DFT results

crystal	space group	system	method	remark	result
K3PtH5	P4/mbm	-	optPBE-vdW	-	computed maximum gap around the Fermi energy 3.123 eV; computed HOMO-LUMO gap 3.123 eV
Ir4PtAl5	No. 123	(110) surface plane, 6.2 Å film	DFT-LDA	doubtful: it includes the strain energy of another functional's geometry	surface energy per unit area 2.57 J/m2
Fe3Ge	Fm-3m	Co substituting for Fe (next to 4 Fe and 4 Ge), 1 in 24	r²SCAN+rVV10	-	ΔE_sub -0.44 eV
L10 TaIr	-	Ta-site Nb, 25% Nb	revTPSS	-	density of states within about 0.4 eV of the Fermi energy 0.758 states/eV per atom